First-principles data

crystal; space group; system; functional; substitution energy [eV]
NiAs-type TiSe; P63/mmc; Zn substituting for Ti, 1 in 18; PBEsol; 2.65
Cu5OSe2; P2_1/m, monoclinic; S-on-Se substitution (S_Se), 1 out of 8; PBEsol; -0.24
BiCa2OSbSr2; I4mm, tetragonal; As-on-Bi substitution (As_Bi), 1 out of 5; optB88-vdW; -0.69
Mg2Rh2Sr; I4/mmm, tetragonal; Pb-on-Mg substitution (Pb_Mg), 1 out of 10; PET-MAD-S 1.6 (machine-learned potential); -0.53